DFT results

derived from displacements and Berry phases for the dielectric response (r2SCAN+U) gives Li5Fe3As2O10 (P1) a lowest polar vibration of 102 cm⁻¹. derived from displacements and Berry phases for the dielectric response (r2SCAN+U) gives tetragonal V$_{5}$Cs$_{2}$O$_{13}$ (I4mm, No. 107) a lowest polar vibration of 35 cm⁻¹. derived from displacements and Berry phases for the dielectric response (r2SCAN) gives berthierite (FeSb$_{2}$S$_{4}$) a lowest polar vibration of 41 cm⁻¹. derived from displacements and Berry phases for the dielectric response (r2SCAN+U) predicts that tetragonal TiCrSbO$_{6}$ (P-42$_{1}$m, No. 113) has a lowest polar vibration of 116 cm⁻¹. derived from displacements and Berry phases for the dielectric response (r2SCAN+U) predicts that monoclinic Li$_{4}$CoMn$_{3}$P$_{4}$O$_{16}$ (Pm, No. 6) has a lowest polar vibration of 121 cm⁻¹. derived from displacements and Berry phases for the dielectric response (r2SCAN) predicts that rhombohedral NiBa$_{3}$O$_{4}$ (R3c, No. 161) has a lowest polar vibration of 67 cm⁻¹. derived from displacements and Berry phases for the dielectric response (r2SCAN+U) gives CuHgMn2O6 (C2/m) a lowest polar vibration of 71 cm⁻¹. derived from displacements and Berry phases for the dielectric response (r2SCAN) gives perovskite gadolinium orthogallate a lowest polar vibration of 160 cm⁻¹.